We ran PET-MAD-S 1.6 (machine-learned potential) on tetragonal ScBi2O4Br [P4/mmm] and found that its min. optical phonon freq. at Γ (imag. as negative) is 47.92 cm-1. We ran r²SCAN on orthorhombic La2Cu2In [Immm] and found that its min. optical phonon freq. at Γ (imag. as negative) is 78.96 cm-1.